Simulation summary

Task: estimate the rev-vdW-DF2 on r2SCAN+rVV10 geometries result for the reaction Si-O + H2O → Si-OH + H-O of one molecule with one Si-O bond in TiSi2O6 (amorphous) (single representative site, bond length 1.61 Å, bond angle 139° at the leaving O, nearest neighbors 4 O for the attacked Si and 1 Si and 1 Ti for the leaving O) (remark: barely checked against measurements; a learned potential made the glass; other bonds change too; probably about 0.2 eV too low, to judge by coupled cluster on molecules; the search is unsure in glasses with a metal; the attacked bond doesn't fully break; a higher saddle may lie on the way; counted from a lower form of the glass).
Answer: TS energy (relative to the isolated molecule and bare glass) 0.80 eV

Q: What does RPBE//rev-vdW-DF2 give for the N2H4 adsorbate on Ir(111) precovered with ethylcyclopentadienyl at an areal density of 1.9 nm⁻² (supercell area of 1.61 nm²) (remark: the same calculation in rev-vdW-DF2 missed its lab check on clean surfaces)?
A: The adsorption energy ΔE_ads (exothermic negative) is -0.52 eV.

Q: What does HSE06 ΔSCF give for an O atom (bonded to 2 Si at 1.62 to 1.68 Å with an angle of 118°; 3.1 Å from the defect's centre; 4.0 Å into the amorphous SiO2 from the interface at the Si face (0001) of 4H-SiC) at interstitial H (charge +1; 1.4 Å into the amorphous SiO2 from the interface at the Si face (0001) of 4H-SiC) in a stack of nitrogen-containing SiO2 on the ±(0001) surfaces of 4H-SiC (remark: atoms' shifts narrowly missed their lab check; one small model of the interface)?
A: The XPS binding-energy shift of O 1s from the same atom's defect-free value is 0.91 eV.

Task: estimate the rev-vdW-DF2 result for an ordered monolayer of the thiol C12H23F3S (R-SH → RS* + ½ H2, R = 12,12,12-trifluorododecyl) on uncoated NiAl(110) substrate (molecules packed at 2.89 per nm², 1 to a cell) (remark: this kind of calculation missed its lab check; such tilts were far too large).
Answer: chain tilt θt away from the perpendicular to the surface 61 degrees

Q: What does rev-vdW-DF2 give for the reaction SiClN(C(CH3)(NCH3))(CH3)* → SiN(C(CH3)(NCH3))(CH3)* + Cl* on Ni/Si-terminated NiSi(010) (axes b < a < c) (remark: this method missed its lab check)?
A: The reaction barrier measured from the adsorbed reactant is 0.40 eV.

Task: estimate the r2SCAN ΔSCF result for a Hf atom (bonded to 5 O at 1.94 to 2.25 Å and 1 H at 2.21 Å; bonded to the added H; 3.0 Å into the monoclinic HfO2(010) from the electrode's outer plane) at H on O's site (2.0 Å into the monoclinic HfO2(010) from the electrode's outer plane) in a stack of stack of HfO2 (monoclinic, (010) orientation) between TiN(001) electrodes with its oxygen content raised by 3.7 atoms/nm² (remark: atoms' shifts narrowly missed their lab check; one small model of the interface; a final state screened by an electron from the metal, up to 1 eV under the poorly screened one; the frozen core made Hf's shifts 21% too large in test molecules).
Answer: XPS binding-energy shift of Hf 4f from the same atom's defect-free value 0.02 eV

Task: estimate the DFT-PBEsol result for the band of the symmetric Si-C stretch of CH3 bonded to Si (one mode per cell) at the reacting site after the step SiMe3(NMe2) → SiMe3* + NMe2* on adsorbate-free InP(110) (1.5 nm² surface cell) (remark: the product may have lower forms).
Answer: harmonic wavenumber 615 1/cm

Q: What does ωB97M-V/SMD//B3LYP-D4 with no outer waters give for GeCl2(OH)⁻ (aq) (trigonal pyramid, spin singlet)?
A: The orbital energy of the HOMO is -8.571 eV, the LUMO energy (may be a diffuse state) is 0.999 eV, the gas-to-solution transfer energy (continuum solvent model) is -211.3 kJ/mol and the molecular dipole moment referenced to the center of mass is 2.09 D.

Q: What does r2SCAN+rVV10 give for a free-standing (001) film of 6 cation layers cut from polar orthorhombic (Pca21) HfO2 (polar axis c, 1×2 cell, with 2 × (OH⁻ added on the positive face and H⁺ added on the negative face), doped with 2 N for O and 1 O vacancy per 52 Å² cell, dopants in the outermost cation layer at the polarization's negative face) (remark: not checked against measurements; sensitive to the arrangement of H)?
A: The change in vacuum-level offset upon doping (positive-polarization face minus negative-polarization face) is -1.19 eV.

Q: What does r2SCAN+rVV10 give for SiH2(NEt2)2 adsorbed on fluorinated rutile SnO2(110), with 4.7 terminal F and 4.7 bridging F per nm² (coverage 0.58 per nm², reacted: split into SiC8H21N2F (with F from the surface, unbound) and H (on Sn), 1 Si-H bond opened) (remark: not checked against measurements; depends on the slab's thickness; other products may be lower)?
A: The ΔE_ads, reactive, from the gas phase (exothermic < 0) is -2.37 eV.

Task: estimate the rev-vdW-DF2 result for the band of the rock of GeH3 bonded to Ge (4 modes per cell) at the reacting site after the step Ge2H6(g) → GeH3* + GeH3* (at two bonded surface atoms (bare Ge and bare Ge)) on Si(110) covered with hydrogen except at the reacting site (1.3 nm² surface cell) (remark: the product may have lower forms).
Answer: intensity-weighted mean harmonic frequency 451 1/cm

Q: What does DFT-HSE06 give for an Al atom (bonded to 4 O at 1.77 to 2.01 Å and 1 N at 2.01 Å; bonded to the added N; 0.1 Å into the amorphous InGa3Zn2O8 from the interface) at N on O's site with added H (charge 0; 1.0 Å into the amorphous InGa3Zn2O8 from the interface) in a stack of amorphous Al2O3 on amorphous InGa3Zn2O8 (remark: one small model of the interface)?
A: The ground-state intrinsic atomic orbital (IAO) charge on the aluminum atom is 1.24 e.